{"compound": "rhombohedral LaNiO3", "system": "Te_Ni defect, Te doping level: 12.5%", "method": "DFT-PBEsol", "density of states within about 0.4 eV of the Fermi energy [states/eV per atom]": 0.283, "spin polarization around the Fermi energy [%]": -31.64, "net spin magnetic moment per cell [Bohr magnetons]": 4.98, "largest local spin magnetic moment μ_spin [Bohr magnetons]": 1.136}
{"compound": "intermetallic HfRh2Ga", "space_group": "I4/mmm", "system": "neutral v_Hf defect, 32-atom host supercell", "method": "mTASK", "density of states within about 0.4 eV of the Fermi energy [states/eV per atom]": 0.311}
{"compound": "AsCNbZr", "space_group": "P-3m1", "system": "neutral v_As defect, 32-atom host supercell", "method": "r2SCAN+D3(BJ)-ATM", "density of states within about 0.4 eV of the Fermi energy [states/eV per atom]": 0.293}
{"compound": "C15 Pt2Yb", "system": "Au_Pt defect, site fraction 1/16", "method": "HSEsol", "remark": "doubtful", "density of states within about 0.4 eV of the Fermi energy [states/eV per atom]": 0.550}
{"compound": "La8GeSe4S3", "space_group": "R-3m", "method": "hybrid DFT (HSE06)", "density of states within about 0.4 eV of the Fermi energy [states/eV per atom]": 0.367, "Voigt–Reuss–Hill shear modulus [GPa]": 41.50, "modulus of elasticity (Hill average) [GPa]": 105.0, "elastic stiffness constant C11 [GPa]": 127.9, "elastic stiffness constant C12 [GPa]": 39.35, "elastic stiffness constant C13 [GPa]": 57.36}
{"compound": "Mn3Co5Ni2", "space_group": "P4mm", "system": "Fe substituting for Co (site 1 of 5), 20% Fe", "method": "PBEsol+SOC", "remark": "not the ground state", "density of states within about 0.4 eV of the Fermi energy [states/eV per atom]": 1.367, "largest local spin magnetic moment μ_spin [Bohr magnetons]": 2.369, "largest absolute orbital contribution to an atom's magnetic moment [Bohr magnetons]": 0.064}
{"compound": "intermetallic SrAg2Al3", "space_group": "P6/mmm", "method": "DFT-PBEsol", "density of states within about 0.4 eV of the Fermi energy [states/eV per atom]": 0.281}
{"compound": "Cu3La4O4S4", "space_group": "Fmm2", "system": "neutral v_O defect (site 1 of 2), 30-atom host supercell", "method": "hybrid DFT (HSE06)", "density of states within about 0.4 eV of the Fermi energy [states/eV per atom]": 0.000}
{"compound": "D019 Mg3Y", "space_group": "P6_3/mmc", "system": "Mn_Mg defect, site fraction 1/18", "method": "HISS", "density of states within about 0.4 eV of the Fermi energy [states/eV per atom]": 0.583, "spin polarization around the Fermi energy [%]": -0.20, "net spin magnetic moment per cell [Bohr magnetons]": 3.798, "largest local spin magnetic moment μ_spin [Bohr magnetons]": 4.816}
{"compound": "intermetallic MnFe3", "space_group": "P6_3/mmc", "method": "DFT (r2SCAN)", "density of states within about 0.4 eV of the Fermi energy [states/eV per atom]": 0.696, "spin polarization around the Fermi energy [%]": -61.86, "largest local spin magnetic moment μ_spin [Bohr magnetons]": 3.817}
{"compound": "Ti5RhPd4", "space_group": "P4/mmm", "system": "V substituting for Ti (site 1 of 3), 1 in 20", "method": "DFT (r2SCAN)", "remark": "doubtful: the cells may be in different spin or electronic states, so their differences needn't come from the stated change", "density of states within about 0.4 eV of the Fermi energy [states/eV per atom]": 0.907}
{"compound": "intermetallic NbRh2Pt", "space_group": "P4/mmm", "system": "Ta_Nb defect, site fraction 1/8", "method": "vdW-DF3-opt2", "density of states within about 0.4 eV of the Fermi energy [states/eV per atom]": 0.585}
{"compound": "A-site-ordered perovskite Cu3GdMn4O12", "system": "neutral Mn_Cu defect, 40-atom host supercell", "method": "DFT (r2SCAN)", "density of states within about 0.4 eV of the Fermi energy [states/eV per atom]": 0.223, "spin polarization around the Fermi energy [%]": 20.31, "net spin magnetic moment per cell [Bohr magnetons]": 49.77, "largest local spin magnetic moment μ_spin [Bohr magnetons]": 6.968}
{"compound": "LaRuSi2", "space_group": "P21/m", "system": "Pd substituting for Ru, 1 in 8", "method": "DFT-PBEsol", "density of states within about 0.4 eV of the Fermi energy [states/eV per atom]": 0.415}
{"compound": "YbPdTl", "space_group": "P31m", "method": "hybrid DFT (HSE06)", "density of states within about 0.4 eV of the Fermi energy [states/eV per atom]": 0.407}
{"compound": "MgYScAl", "space_group": "F-43m", "system": "neutral Mg vacancy, 32-atom cell", "method": "hybrid DFT (HSE06)", "density of states within about 0.4 eV of the Fermi energy [states/eV per atom]": 0.522}
{"compound": "barium zinc silicide BaZn2Si2", "space_group": "I4/mmm", "system": "neutral Si_Zn defect, 25-atom host supercell", "method": "hybrid DFT (HSE06)", "density of states within about 0.4 eV of the Fermi energy [states/eV per atom]": 0.185}
{"compound": "MgZr3", "space_group": "Pmmn", "system": "neutral Mg-on-Zr antisite (site 2 of 2), 32-atom cell", "method": "SCAN", "density of states within about 0.4 eV of the Fermi energy [states/eV per atom]": 1.043}
{"compound": "Hf4NiGe4", "space_group": "C2/m", "system": "Zr substituting for Hf (14-fold site), 1 in 12", "method": "DFT-PBEsol", "density of states within about 0.4 eV of the Fermi energy [states/eV per atom]": 0.447}
{"compound": "intermetallic SrCa3Zn", "space_group": "Cm", "system": "neutral Zn_Sr defect (12-fold site), 30-atom host supercell", "method": "DFT (r2SCAN)", "density of states within about 0.4 eV of the Fermi energy [states/eV per atom]": 0.990}
{"compound": "intermetallic IrCoNiAl3", "space_group": "Amm2", "system": "neutral v_Co defect, 24-atom host supercell", "method": "DFT-PBEsol", "density of states within about 0.4 eV of the Fermi energy [states/eV per atom]": 0.393, "net spin magnetic moment per cell [Bohr magnetons]": 0.000, "largest local spin magnetic moment μ_spin [Bohr magnetons]": 0.000}
{"compound": "barium palladium zinc antimonide BaPdZnSb2", "space_group": "Cmme", "system": "Bi_Sb defect (4-fold site), site fraction 1/12", "method": "DFT-PBEsol", "density of states within about 0.4 eV of the Fermi energy [states/eV per atom]": 0.296}
{"compound": "lanthanum palladium silicide La3Pd5Si", "space_group": "C2/m", "system": "Pt_Pd defect (12-fold site), site fraction 1/20", "method": "hybrid DFT (HSE06)", "density of states within about 0.4 eV of the Fermi energy [states/eV per atom]": 0.394}
{"compound": "scandium bismuth antimonide Sc8BiSb5", "space_group": "I-4", "method": "DFT-PBEsol", "density of states within about 0.4 eV of the Fermi energy [states/eV per atom]": 0.950}
{"compound": "hafnium tungsten silicide HfWSi", "space_group": "Pnma", "system": "Sb_Si defect, site fraction 1/8", "method": "DFT (r2SCAN)", "density of states within about 0.4 eV of the Fermi energy [states/eV per atom]": 0.415}
{"compound": "vanadium cobalt nickel silicide VCo2NiSi5", "space_group": "P3m1", "system": "As_Si defect (site 1 of 5), site fraction 1/20", "method": "DFT-PBEsol", "density of states within about 0.4 eV of the Fermi energy [states/eV per atom]": 0.293}
{"compound": "NbRu3Ge2", "space_group": "P4/mmm", "system": "neutral Ge vacancy, 24-atom cell", "method": "hybrid DFT (HSE06)", "density of states within about 0.4 eV of the Fermi energy [states/eV per atom]": 0.419}
{"compound": "intermetallic SrHgSn", "space_group": "Cmc2_1", "system": "Na_Sr defect, site fraction 1/8", "method": "DFT-PBEsol", "density of states within about 0.4 eV of the Fermi energy [states/eV per atom]": 0.186}
{"compound": "YCuAl2", "space_group": "C2/m", "system": "neutral Y vacancy (20-fold site), 36-atom cell", "method": "hybrid DFT (HSE06)", "density of states within about 0.4 eV of the Fermi energy [states/eV per atom]": 0.445}
{"compound": "lanthanum iridium copper silicide La2Ir4CuSi3", "space_group": "P-4m2", "system": "neutral O_i defect, 30-atom host supercell", "method": "hybrid DFT (HSE06)", "density of states within about 0.4 eV of the Fermi energy [states/eV per atom]": 0.353}
{"compound": "intermetallic Ni2Cu3In5", "space_group": "Cm", "method": "DFT (r2SCAN)", "density of states within about 0.4 eV of the Fermi energy [states/eV per atom]": 0.322}
{"compound": "Fe2P-type Pt2Ge", "space_group": "P-62m", "system": "Pd substituting for Pt (10-fold site), 8.33% Pd", "method": "DFT-PBEsol", "remark": "doubtful", "density of states within about 0.4 eV of the Fermi energy [states/eV per atom]": 0.276}